Simulation summary

the reaction Al(Me-amd)* → Al* + Me-amd* on Ru(10-15), Me-amd: N,N'-dimethylacetamidinate by optB88-vdW//rev-vdW-DF2 (remark: this method puts whole depositions too far uphill) => reaction energy (each species adsorbed separately) -0.27 eV
elementary step Mo(CO)4* + * → Mo(CO)3* + CO* on Mo(321) by rev-vdW-DF2 (remark: this method puts whole depositions too far uphill) => reaction energy (each species adsorbed separately) -0.54 eV